DFT results

clean NiSi(010) (Pnma setting, b the shortest axis), surface Si atom (bonded to 4 Ni and Si, and to Ge of the adsorbate; level with the adsorbate-free surface's top heavy atom) beside intact adsorbed GeCl4, coverage 0.89 per nm²; r²SCAN+rVV10 (remark: the thin slab distorts; the surface is metastable, as it has a lower form; partly dissociated, with a bond stretched by over 18%; at best metastable, as a reacted form is lower); length of the shortest silicon–nickel bond: 2.25 Å; maximum Si–Ni bond length: 2.40 Å; d_Si-Si: 2.47 Å; Si–Ge bond length to the adsorbate: 2.51 Å